Simulation summary

Task: estimate the optB88-vdW//r2SCAN+rVV10 result for tetrakis(dimethylamido)hafnium adsorbed on a full inhibitor layer of CF3COOH (bound by CF3COOH + OH* → C2O2F3* + H2O; 3.4 per nm²), less one molecule per cell, on OH-terminated amorphous SiO$_2$ (4.1 OH nm⁻²) (supercell area of 1.45 nm²) (remark: not checked against measurements; one patch of a glass that a learned potential made; the slab has a lower form).
Answer: molecular E$_{ads}$, negative for exothermic adsorption -1.00 eV